* CdZn6Se7 (R3m), +0.75% biaxial strain in the (0001) plane: DD-RSH-CAM calculated bandgap 2.21 eV
* SiSn (I-4): PBE0 calculated bandgap 1.61 eV
* hexagonal Ag<sub>2</sub>PSbSr<sub>2</sub> (No. 187), (10-10) plane strained biaxially by +1.5%: PBEsol calculated bandgap 0.00 eV
* NiPtIr12 (P-1): r2SCAN+rVV10 calculated bandgap 0.00 eV
* rhombohedral Pt<sub>6</sub>Ta<sub>7</sub> (No. 166), -0.5% [11-20] uniaxial strain: PBEsol calculated bandgap 0.00 eV
* PdSn4 (Ccce), +2% uniaxial strain along [100]: MS1 calculated bandgap 0.00 eV
* trigonal BaK<sub>2</sub>MnO<sub>8</sub>V<sub>2</sub> (No. 164), (11-20) plane strained biaxially by -2%: HSE12 calculated bandgap 4.27 eV
* Sn2SSe (P-4m2): PBEsol+SOC calculated bandgap 0.00 eV
* rhombohedral Hg<sub>2</sub>Se<sub>4</sub>TeZn<sub>3</sub> (No. 160), 6 GPa: r2SCAN50 calculated bandgap 3.13 eV
* orthorhombic BaClPPb (No. 25): BEEF-vdW calculated bandgap 0.00 eV
* tetragonal Hg<sub>2</sub>InY<sub>2</sub> (No. 127): WC calculated bandgap 0.00 eV
* monoclinic BrF<sub>3</sub>O<sub>2</sub>Ru<sub>2</sub> (No. 5): r2SCAN+rVV10 calculated bandgap 0.00 eV
* orthorhombic AgPS (No. 62): HSE06 calculated bandgap 0.91 eV
* A15 Mo3Pt (Pm-3n): optPBE-vdW calculated bandgap 0.00 eV; vs experiment: band gap = 0 eV (A15, a metal, no gap)
* GaAl3AsSb3 (P3m1): r²SCAN calculated bandgap 0.00 eV
* triclinic C<sub>14</sub>H<sub>4</sub>O<sub>12</sub> (No. 2): r2SCAN+D3(BJ)-ATM calculated bandgap 2.09 eV
* tetragonal Au (No. 139): optB88-vdW calculated bandgap 0.00 eV; vs experiment: Au (Fm-3m): band gap = 0 eV (a metal, no gap)
* monoclinic As<sub>2</sub>BiLa<sub>4</sub>Sb (No. 10): AM05 calculated bandgap 0.00 eV
* tetragonal F<sub>4</sub>Xe (No. 87), 2 GPa: GW (G₀W₀@PBEsol) calculated bandgap 6.92 eV
* tetragonal Pb<sub>2</sub>S<sub>4</sub>SeZn<sub>3</sub> (No. 119), cell parameters taken from Zn<sub>3</sub>Hg<sub>2</sub>S<sub>4</sub>Se: r2SCAN-L (remark: doubtful: the gap is so narrow that the bands may be crossed or inverted) calculated bandgap 0.14 eV
* monoclinic AsS<sub>2</sub> (No. 12), +1% [010] uniaxial strain: GW (G₀W₀@r2SCAN) calculated bandgap 1.60 eV
* Ta3Mn8Mg (P3m1), on the lattice of Ta3Mn8Zn: r²SCAN calculated bandgap 0.00 eV
* cubic PdZn<sub>7</sub> (No. 225): r²SCAN calculated bandgap 0.00 eV
* orthorhombic BeN<sub>2</sub>Si (No. 33): HSE06@PBE calculated bandgap 6.51 eV